Q: What does TASK on r2SCAN geometries give for heavily niobium-doped SnO2 (P42/mnm) with 2.08% tin-site substitution (5.7×10²⁰ cm⁻³) (regularly spaced neutral dopants, constrained to the pristine r2SCAN cell, no SO coupling) (remark: not checked against measurements; dopant states pin the Fermi level, so the carrier count is an estimate)?
A: The dopant scattering potential for electrons (rms matrix element times cell volume, between states 0.57 Å⁻¹ apart and 1.07 eV from the band edge) is 57 eV Å³.

Task: estimate the LAK on r2SCAN geometries result for F-43m 3C-SiC with As impurities filling 6.25% of the C sites (N_As = 3.0×10²¹ cm⁻³) (regularly spaced neutral dopants, constrained to the pristine r2SCAN cell, no SO coupling) (remark: not checked against measurements).
Answer: dopant scattering potential for electrons (rms matrix element times cell volume, between states 1.44 Å⁻¹ apart and 0.00 eV from the band edge) 110 eV Å³

Task: estimate the TASK on r2SCAN geometries result for ZnO:Y (P63mc, [Y] = 2.6×10²¹ cm⁻³, 6.25% of Zn sites) (regularly spaced neutral dopants, constrained to the pristine r2SCAN cell, no SO coupling) (remark: not checked against measurements).
Answer: dopant scattering potential for electrons (rms matrix element times cell volume, between states 0.60 Å⁻¹ apart and 1.05 eV from the band edge) 38 eV Å³

Task: estimate the LAK on r2SCAN geometries result for ZnO (P63mc) with Br on 2.78% of the O sites (1.2×10²¹ cm⁻³) (periodic array of neutral dopants, at the undoped r2SCAN lattice, no spin-orbit coupling) (remark: not checked against measurements).
Answer: dopant scattering potential for electrons (rms matrix element times cell volume, between states 0.60 Å⁻¹ apart and 1.05 eV from the band edge) 56 eV Å³

Task: estimate the LAK on r2SCAN geometries result for Si3Ge (P-4m2) with Sb on 12.5% of the Ge sites (1.5×10²¹ cm⁻³) (ordered alloy, periodic array of neutral dopants, at the undoped r2SCAN lattice, no spin-orbit coupling) (remark: not checked against measurements).
Answer: dopant scattering potential for electrons (rms matrix element times cell volume, between states 1.14 Å⁻¹ apart and 0.20 eV from the band edge) 55 eV Å³

Q: What does TASK on r2SCAN geometries give for Sc-substituted β-Ga2O3 (C2/m, Sc on Ga sites, Sc/(Sc+Ga) = 8.33 at.%, 3.2×10²¹ cm⁻³) (ordered array of neutral impurities, 6 nearest-neighbor O, pure host's r2SCAN lattice, spin-orbit coupling neglected) (remark: not checked against measurements)?
A: The dopant scattering potential for electrons (rms matrix element times cell volume, between states 0.87 Å⁻¹ apart and 1.74 eV from the band edge) is 29 eV Å³.

Task: estimate the LAK on r2SCAN geometries result for 3C-SiC (F-43m) with Sn on 0.926% of the C sites (4.5×10²⁰ cm⁻³) (periodic array of neutral dopants, at the undoped r2SCAN lattice, no spin-orbit coupling) (remark: not checked against measurements).
Answer: dopant scattering potential for electrons (rms matrix element times cell volume, between states 1.44 Å⁻¹ apart and 0.00 eV from the band edge) 110 eV Å³

Task: estimate the TASK on r2SCAN geometries result for the R3m phase of InGaZnO4 with titanium impurities occupying 6.25% of the zinc lattice sites (7.7×10²⁰ per cm³) (Ga and Zn ordered into separate layers, periodic impurities in the neutral charge state, lattice vectors from r2SCAN before doping, SOC off) (remark: not checked against measurements).
Answer: dopant scattering potential for electrons (rms matrix element times cell volume, between states 0.60 Å⁻¹ apart and 1.09 eV from the band edge) 18 eV Å³